## Cs2HgSe [Fm-3m]
rSCAN results
calculated smallest direct gap: 2.155 eV

## K2Mg3GeP4 [C222]
evGW@r²SCAN results
calculated band gap: 2.27 eV

## InS3Sb [Cmc21]
DFT (LDA) results
volume: 22.5 Å³ per atom

## Al2Ga3N4P [Cm], (010) in-plane biaxial strain of +2%, no out-of-plane cell relaxation
hybrid DFT (HSE06) results
calculated band gap: 0.88 eV

## AgAl2BaSi [Imm2]
hybrid DFT (HSE06) results
remark: doubtful: it includes the strain energy of another functional's geometry
energy of formation: -0.30 eV per atom

## InN6Y5 [P2/m], biaxial ε_∥ = +1.6%, (010) plane
hybrid DFT (HSE06) results
calculated smallest direct gap: 1.586 eV
energy relative to the unstrained cell: 8.234 meV/atom
mean in-plane stress, positive in tension: 5.677 GPa

## GaIn2Zr [P4/mmm]
PET-OMAD-S (machine-learned potential) results
shear modulus (Hill average): 41.21 GPa
Young's modulus (Hill average): 107.4 GPa
elastic constant C11: 148.0 GPa
elastic constant C12: 54.83 GPa
elastic constant C13: 73.47 GPa
elastic constant C33: 121.4 GPa

## Al2SiTe [I-42d]
TM results
remark: doubtful
mean electron mass: 0.33 electron masses

## HfNbTi2N4 [I4/mmm]
DFT (r2SCAN) results
volume: 10.4 Å³ per atom

## Cd6MgSeTe6 [R3m]
PET-OMat-S+D3(BJ) (machine-learned potential) results
energy of formation: -0.45 eV per atom

## SrCaSi [P42/mmc]
HSE12 results
calculated band gap: 0.78 eV

## BaHfO8V2 [P-3m1], biaxial ε_∥ = -1%, (10-10) plane
DFT (r2SCAN) results
energy relative to the unstrained cell: 1.134 meV/atom
mean in-plane stress, positive in tension: -1.106 GPa

## rock-salt CaO [Fm-3m], +1.8% shear strain between [110] and [001]
HSE06+BSE results
refractive index at 589 nm with excitons: 2.056
expt.: unstrained CaO (lime, rock-salt, Fm-3m): refractive index 1.846 (at 530 nm)

## ScI3 (scandium(III) iodide) [R-3], biaxial ε_∥ = +3%, (0001) plane
HSE06+D3 results
lowest optical phonon at the zone centre (negative if imaginary): 37.68 cm⁻¹

## MgO4Ti2 [Fd-3m], uniaxially strained by +2% along [001]
PET-MAD-S 1.6 (machine-learned potential) results
lowest optical phonon at the zone centre (negative if imaginary): 118.1 cm⁻¹

## CaNi4O8 [R-3m], uniaxially strained by -1% along [0001]
hybrid DFT (HSE06) results
volume: 11.8 Å³ per atom

## Be2Zn3CdS4Te2 [P1]
DFT (r2SCAN) results
mean electronic relative permittivity: 6.180
long-wavelength refractive index (mean over directions): 2.486

## CClO2Sn [C2/m]
DFT (r2SCAN) results
volume: 18.2 Å³ per atom

## CGe3PbSi3 [Pmm2], biaxial ε_∥ = +2.4%, (100) plane
DFT (PBEsol) results
lowest optical phonon at the zone centre (negative if imaginary): 75.97 cm⁻¹

## rock-salt baria [Fm-3m], uniaxially strained by +1.6% along [001]
DSH results
calculated band gap: 4.59 eV
expt.: unstrained BaO (Fm-3m): band gap 4.2 eV (single crystal)

## Na2RaS4Si [I-42m]
DFT (PBEsol) results
lowest optical phonon at the zone centre (negative if imaginary): 73.88 cm⁻¹
mean electronic relative permittivity: 4.365
long-wavelength refractive index (mean over directions): 2.089
birefringence (extraordinary less ordinary index): 0.054

## Lu5In [P4/mmm]
vdW-DF2 results
energy of formation: -0.09 eV per atom

## O5Sb2Sr2 [C2/m]
DFT (LDA) results
remark: doubtful: it relaxed to a cell whose proportions differ from the given one's by over 8%
transverse speed of sound in a polycrystal: 2.003 km/s
elastic Debye temperature: 263.9 K

## AgCuTi2 [P4mm]
DFT (PBEsol) results
resistivity times mean free path, ρλ (mean over directions): 12.32 10⁻¹⁶ Ω m²
resistivity times mean free path, ρλ (in the basal plane): 10.67 10⁻¹⁶ Ω m²
resistivity times mean free path, ρλ (along c): 17.83 10⁻¹⁶ Ω m²
Poisson's ratio (Hill average): 0.304
longitudinal speed of sound in a polycrystal: 5.516 km/s
transverse speed of sound in a polycrystal: 2.924 km/s

## O4SnTi [I-4m2]
HSE06+BSE results
binding energy of the lowest direct exciton: 0.772 eV
energy of the lowest bright exciton: 3.522 eV
refractive index at 589 nm with excitons: 2.287

## SrCaPt3Zn [R3m]
r²SCAN+SOC results
density of states within about 0.2 eV of the Fermi level: 0.280 states/eV per atom

## Ir3W [Pm-3m]
r²SCAN+rVV10 results
density of states within about 0.2 eV of the Fermi level: 0.668 states/eV per atom
mean Fermi velocity: 4.755 10⁵ m/s

## O5Y2Zr [Cmcm]
DFT (PBEsol) results
remark: without LO-TO splitting
top optical phonon: 687 cm⁻¹

## Mg3Se4Zn [R-3m], at 2.5 GPa
RS-DDH results
calculated band gap: 1.87 eV

## Cd2Hg2SSe2Te [Amm2]
DFT (PBEsol) results
bulk modulus: 50 GPa

## AuBiSn [P3m1]
hybrid DFT (HSE06) results
volume: 26.8 Å³ per atom

## AsBa2Bi2Sb3 [P1]
DFT (r2SCAN) results
volume: 36.2 Å³ per atom